[rev-vdW-DF2] HCOOH(ads) → HCOO(ads) + H(ads) on acetylacetonate-covered Rh(111) (1.3 ligands/nm²), 1.57 nm² cell, acac: acetylacetonate (remark: this method missed its lab check on clean surfaces' barriers; any barrier to entering the layer is left out): E_TS − E(gas-phase reactant) = -0.41 eV
[r²SCAN] solute Fe at the Mo(110)/bcc-Ta(110) CSL heterointerface, one impurity atom per 0.63 nm², near-coincidence match of 9:8 surface cells, in-plane rotation 19.5°, misfit accommodated by straining the tantalum 1.1% and 1.1% (remark: not checked against measurements; an idealized interface, with no sites tried inside the Ta; an atom of the conductor has entered the other material): free-surface segregation energy E_seg (substitutional site in bulk Mo → Ta fracture surface, negative if bound) = -1.16 eV
[PBE0-D3(BJ) on r2SCAN+rVV10 geometries] a-As2Se3, reaction As-As + H2 → As-H + H-As of one molecule with one As-As bond, representative 2.54 Å As–As bond, attacked As with 2 Se + 1 As neighbours, leaving As with 2 Se + 1 As at 86° and 96° to the bond (remark: not checked against measurements; a learned potential made the glass): energy of the molecular precursor state relative to the gas-phase molecule plus the empty glass = 0.09 eV
[r2SCAN molecular dynamics] Br-modified H-Si(111) (originally one H on each top Si, 0.9 Br/nm² in place of H), recoil ejection of SiBr from the surface, recoil: 18.78 eV to whole SiBr, direction: outward normal, Si-Si bonds to surface: 3, depth of group's Si below highest atom: 2.26 Å, cell: 1.15 nm², temperature: 0 K, one trajectory: potential energy change ΔV at 9.09 fs along the trajectory = 0.88 eV, potential energy change ΔV at 18.56 fs along the trajectory = 2.73 eV, potential energy change ΔV at 28.31 fs along the trajectory = 4.48 eV, potential energy change ΔV at 38.43 fs along the trajectory = 5.66 eV, potential energy change ΔV at 50.73 fs along the trajectory = 6.79 eV, potential energy change ΔV at 61.79 fs along the trajectory = 7.85 eV
[PBEsol on r2SCAN geometries] Ti3SiC2 (space group P6_3/mmc, #194), platinum diffusion via vacancies, replacing silicon, with a silicon-site vacancy as its partner (remark: the same calculation in r2SCAN missed its lab check; diffusion in real samples may be far faster): activation energy of diffusion with equilibrium vacancies, referenced to bulk Si = 3.17 eV
[B3LYP-D4/C-PCM] In(OH)2(H2O)–SbH2 + H2O (aqueous In–Sb cleavage, InSb cluster model), hydrolysis in pure H₂O, 3 explicit waters in addition to the reactants (remark: this method missed its lab check; B3LYP-D4 and ωB97M-V disagree, so the saddle may be misplaced; the metal has fewer neighbors than in many solids, so may react far more easily than its film; the metal may hold too few waters; ωB97M-V's barriers on metals are below measured ones): free energy difference at 25 °C between the two points that fix the ωB97M-V barrier (upper minus lower) = 148.9 kJ/mol
[r2SCAN + Landauer transport] Cu at the Σ7(321)[-111] symmetric tilt GB in fcc Ir, replacing Ir, 1.21 solute atoms per nm² (remark: this method missed its lab check on pure metals' clean boundaries; may not be converged): solute contribution to the specific grain boundary resistance = 0.068 fΩ m², AR = 0.823 fΩ m², average reflection probability R = 62.2 %, specific Landauer conductance (per unit area) = 0.7562 ×10¹⁵ S/m²
[r²SCAN] a-InZnO (In:Zn = 1:3), nearest metal to an H on metal at an O vacancy holding two H (charge +2) (remark: such values missed their lab check; a learned potential made the glass): average absolute value of e²qQ/h (C_Q) for ⁶⁷Zn at 5 such sites occupied by zinc = 15.8 MHz, lowest absolute value of C_Q(⁶⁷Zn) across 5 Zn-occupied sites = 10.8 MHz, maximum magnitude of the ⁶⁷Zn quadrupolar coupling constant C_Q over 5 sites where that atom is Zn = 24.4 MHz, 1σ variation over 5 Zn sites in the unsigned ⁶⁷Zn NMR quadrupolar coupling C_Q = 5.3 MHz
[r2SCAN+rVV10] α-cristobalite SiO2(101) slab bearing 4.9 single silanols (≡Si-OH) per square nanometer of surface, band of the antisymmetric Si-O stretch of O bonded to two Si (one mode per cell) at the reacting site after the step O-H* + SiH3(NiPr2) → O-SiH3* + HNiPr2, 1.6 nm² supercell (remark: not checked against measurements; the product may have lower forms): IR intensity per cell with the field normal to the surface = 240 km/mol
[harmonic transition-state theory on RPBE//rev-vdW-DF2] reaction Al(CH3)2Cl* → Al(CH3)Cl* + CH3* on the Al/Ni termination of NiAl(110) precovered by iPr-amd at 1.2 per nm², 1.64 nm² cell, iPr-amd: N,N'-diisopropylacetamidinate (remark: the barrier may be too high, as the path starts above the reactants' lowest state; the saddle has no imaginary mode on a rigid slab; may be too fast, as any rise to the separated fragments isn't counted; the reactant is unbound in this method, so this means little): log₁₀ of the forward rate constant k_f (s⁻¹) at 200 °C = 7.8, log₁₀ of the forward rate constant k_f (s⁻¹) at 300 °C = 8.6, log₁₀ of the forward rate constant k_f (s⁻¹) at 400 °C = 9.2
[GGA-PBEsol] single Au adatom on Cu(110) with both in-plane lattice constants reduced by 3% (remark: the same calculation in r2SCAN+rVV10 missed its lab check on metal adatoms): adatom binding energy relative to the free atom (negative = bound) = -3.898 eV
[r2SCAN+rVV10 with spin–orbit coupling] an adatom of Ni on free-standing monolayer PdS2 (pentagonal) (remark: such values missed their lab check): (+/0) level relative to the valence band maximum = -0.73 eV, (+/0) level's depth below the conduction band minimum = 2.14 eV, ε(+1/0) − E_vac = -6.48 eV, (0/-) level relative to the valence band maximum = 1.34 eV, (0/-) level's depth below the conduction band minimum = 0.07 eV, ε(0/-1) − E_vac = -4.40 eV
[GGA-PBEsol] W (space group Im-3m, #229), [010] step on the (100) surface, vicinal model: unreconstructed (301), single-height steps, terrace width = 4.7 Å (remark: the same calculation in r2SCAN+rVV10 missed its lab check; not converged with the slab's thickness or the k-mesh; the unreconstructed terrace may be unstable against steps): step energy per repeat unit along the edge = -21 meV, step energy per unit length = -6.6 meV/Å
[transition-state theory on rev-vdW-DF2//r2SCAN+rVV10] Al0.5Ga0.5N(0001) that is otherwise H-covered, reaction NH2* + H* → NH3(g) (recombinative desorption) at two neighbouring top atoms (Ga-NH2 and Ga-H), H on three of every four top atoms, 1.02 nm² cell (remark: r2SCAN+rVV10 missed its lab check on barriers; one random arrangement of the alloy; the products lie above the transition state; the surface rearranged as it relaxed): log10 of the forward rate constant in s⁻¹ from the reactant state at 700 °C = 5.4, log10 of the forward rate constant in s⁻¹ from the reactant state at 900 °C = 6.9, log10 of the forward rate constant in s⁻¹ from the reactant state at 1100 °C = 7.9
[ωB97M-V//ωB97X-D3(BJ)] gas-phase ligand exchange Ti(N(CH3)2)3Cp + AlCl3 → Ti(N(CH3)2)3Cl + AlCpCl2 (remark: not checked against measurements): ΔH_rxn at 298 K = -0.5 kJ/mol, ΔG_rxn (100 °C, 1 bar) = -11.8 kJ/mol, ΔG_rxn (200 °C, 1 bar) = -14.4 kJ/mol, ΔG_rxn (300 °C, 1 bar) = -16.9 kJ/mol, ΔG_rxn (400 °C, 1 bar) = -19.4 kJ/mol
[rev-vdW-DF2] bond-breaking step that turns adsorbed CH3CC into adsorbed CH2CC plus hydrogen adatom on Hf/N-terminated HfN(100): length of the breaking C-H bond in the transition state = 1.54 Å, magnitude of the imaginary frequency at the transition state in the rigid-slab approximation = 891 cm-1, net Bader charge of the adsorbate at the transition state = -1.23 e, ΔZPE‡ (forward) = -0.14 eV
[binary-encounter-Bethe (BEB) theory on G0W0 levels//ωB97X-D3(BJ)] gaseous MoCl2(NH2), name: amidodichloromolybdenum (remark: not checked against measurements): total electron-impact ionization cross section at the peak = 15.3 Å², peak position of the electron-impact ionization cross section = 70 eV
[B3LYP-D4/C-PCM] intermediate in the aqueous cleavage of the Si-C bond of Si(CH3)(OH)2-CH3 (a cluster model of a low-k organosilicate) by acid hydrolysis with H3O⁺, 3 further explicit waters, etchant at 1 mol/L, dissociative path; at this point: with the bond broken and nothing in its place: Si–C distance to the leaving group = 3.086 Å
[r2SCAN ΔSCF on r2SCAN+rVV10 geometries] fluorinated wurtzite-phase ZnO(10-10) carrying 11.9 F/nm², surface Zn atom (bonded to 2 O and 3 F; 2.5 Å below the adsorbate-free surface's top heavy atom) beside reacted InMe3 (split into C2H6In (on F and O) and CH3 (on Zn)), θ = 0.75 nm⁻² (remark: its lab check passed, but had no case like this; the surface is metastable, as it has a lower form; its calibration, in a metal, may not carry over; other products may be lower): Zn 2p3/2 core ionization energy (relative to the vacuum level of the surface with no adsorbate, calibrated using one experimental peak) = 1028.43 eV
[HSE06 on r2SCAN geometries] amorphous Ga-Zn oxide (Ga:Zn = 1:2), Ga atom (with a share of the trapped electrons; neighbours O at 1.86, 1.92 and 1.96 Å; nearest metal Ga at 2.48 Å; 1.73 Å from the defect) at an O vacancy (charge 0; the missing O was bonded to 3 Ga; nearest metals Ga at 1.4 Å, Ga at 1.7 Å, Ga at 2.4 Å, Zn at 3.4 Å and Zn at 3.7 Å) (remark: such values missed their lab check; a learned potential made the glass; includes a lasting rearrangement of the glass; the sign means little, as η is near 1): C_Q(⁷¹Ga) = 23.2 MHz, quadrupolar asymmetry = 0.95
[binary-encounter-Bethe (BEB) theory on G0W0 levels//ωB97X-D3(BJ)] gaseous FeI(CO)3, name: tricarbonyliodoiron (remark: not checked against measurements; a ground state's spin is unsure): total electron impact ionisation cross-section at 70 eV = 17.5 Å², total electron impact ionisation cross-section at 100 eV = 17.6 Å², total electron impact ionisation cross-section at 200 eV = 14.9 Å², total electron impact ionisation cross-section at 500 eV = 9.28 Å², total electron impact ionisation cross-section at 1000 eV = 5.78 Å²
[HSE06] one F atom replacing one O atom in amorphous In-Ga-Zn oxide (In:Ga:Zn atomic ratio 1:3:6), site-averaged value (remark: a learned potential made the glass; not checked against measurements; a lower hop is often missed; one hop doesn't show how mobile it is): lowest F hopping barrier, q = +1 = 1.37 eV
[r2SCAN-D4/SMD//B3LYP-D4] splitting of the silicon model compound Si(SiH3)(OH)2-SiH3 at the Si-Si bond by the HF2⁻ anion in water, associative pathway, 4 additional explicit waters, etchant concentration 1 mol/L (remark: this method missed its lab check; the change with temperature is unreliable): log10 of the pseudo-first-order Eyring rate constant per bond in s⁻¹ at 80 °C and 1 mol/L etchant = 4.6
[HISS] O replacing a dangling-bond N atom whose three back-bonds go to Ga, near the SiO2/GaN interface on the polar faces of GaN, 1.1 Å from the SiO2/N-face GaN(000-1) interface (interface 2), on the GaN side (remark: one site in one model; not checked against measurements): energy of the passivation reaction with O2 and N2 molecules as atom reservoirs, Fermi level at the mid-gap of GaN, exothermic < 0 = -4.44 eV
[r²SCAN] 4H-SiC (space group P63mc), As on Si's site next to interstitial C, 4H polytype, charge 0, Cs symmetry, local vibrational mode: the 2nd highest of 2, mostly of atoms other than the defect's C, in a phonon gap: fraction of the mode's kinetic energy on a nearby C atom (larger contribution of 2 such atoms) = 0.20, mode kinetic energy fraction on the smaller contributor of 2 nearby C atoms = 0.18, fractional contribution to the mode kinetic energy from one C neighbor 1.40 Å from the defect's C = 0.18, squared amplitude of the normalized mass-weighted eigenvector on a Si atom 2.20 Å from the defect C = 0.06, squared amplitude of the normalized mass-weighted eigenvector on a Si atom 2.19 Å from the defect C = 0.06, squared amplitude of the normalized mass-weighted eigenvector on a Si atom 1.98 Å from the defect C = 0.05
[PBEsol ΔSCF on r2SCAN+rVV10 geometries] Ru(0001), with a quarter layer of O in hcp hollows (2×2), surface Ru atom (bonded to 9 Ru, and to F of the adsorbate; 1.2 Å below the adsorbate-free surface's top heavy atom; one of 2 alike) beside intact adsorbed SF4, coverage 0.99 per nm² (remark: its lab check passed, but had no case like this; at best metastable, as a reacted form is lower; a bond of the surface opens): BE(Ru 3d5/2) relative to the Fermi edge with single-line experimental calibration = 279.63 eV, binding energy offset of the ruthenium 3d5/2 photoemission peak from the substrate's own peak = -0.37 eV
[DD-r2SCAN] wurtzite GaN (space group P63mc), Be on Ga's site next to Mn on Ga's site, in its lowest form at each charge (remark: its two charges lie on unlike sites or axes; not checked against measurements): (0/-) level relative to the valence band maximum = 1.54 eV, pressure coefficient of the energy separation from the VBM up to the (0/-1) level = 13 meV/GPa, pressure coefficient of E_C − ε(0/-1) = 24 meV/GPa
[harmonic transition-state theory on rev-vdW-DF2] reaction Si3H8* → SiH3SiHSiH3* + H* on Si-terminated CoSi2(111) precovered with 2.7 Me-amd per nm², 1.49 nm² cell, Me-amd: N,N'-dimethylacetamidinate (remark: this method missed its lab check on clean surfaces' barriers; the layer has a lower arrangement that the search missed; the surface itself rearranges; the layer rearranges into a higher form than its reference, and a lower one may exist): log₁₀ of the forward rate constant k_f (s⁻¹) at 200 °C = 5.9, log₁₀ of the forward rate constant k_f (s⁻¹) at 300 °C = 7.0, log₁₀ of the forward rate constant k_f (s⁻¹) at 400 °C = 7.8, log10 of the reactive sticking probability at 300 °C, assuming no blocking by the layer = -5.7
[RPBE//r2SCAN+rVV10] YF3 (010), ligand transfer F* + BCl3 → Cl* + BFCl2, which hands Cl to a top Y atom (originally bonded to 8 F), surface unit cell of 1.66 nm² (remark: r2SCAN+rVV10 missed its lab check on barriers; a lower path may exist; a more strongly bound state lies off this path; the saddle may be that of another motion): max_(i<j) (E_j − E_i) along the reaction path, including desorption = 0.52 eV
[r²SCAN] Mg dopant at the coincident-lattice interphase boundary between Ir(111) and body-centred cubic Ta(110), one impurity atom per 0.77 nm², near-coincidence match of 6:5 surface cells, in-plane rotation 19.5°, misfit accommodated by straining the tantalum 0.8% and -1.3% (remark: not checked against measurements; an idealized interface, with no sites tried inside the Ta; the conductor would break within itself first): free-surface segregation energy of a substitutional solute in iridium, segregated to the Ir fracture surface (negative if bound) = -0.80 eV
[RPBE//r2SCAN+rVV10] hydroxylated anatase TiO2(001), with 4.7 terminal OH per nm², reaction O-H* + Si2Cl6 → O-Si(SiCl3)Cl2* + HCl (first ligand exchange; SiCl3 = trichlorosilyl), 1.28 nm² cell (remark: not checked against measurements): overall reaction energy at the best site found, separated reactants to separated products = 0.28 eV
[r2SCAN+rVV10] initially clean GaAs(110) after adsorption of 4.4 Br atoms per nm², reaction 1/2 Br2(g) → Br(surface), surface unit cell of 1.35 nm² (remark: this method missed its lab check on metals; a rebuilt layer, which a real surface needn't reach): mean ΔE_rxn from zero up to this coverage = -1.68 eV, average reaction energy from 3.0 per nm² to this coverage = -1.56 eV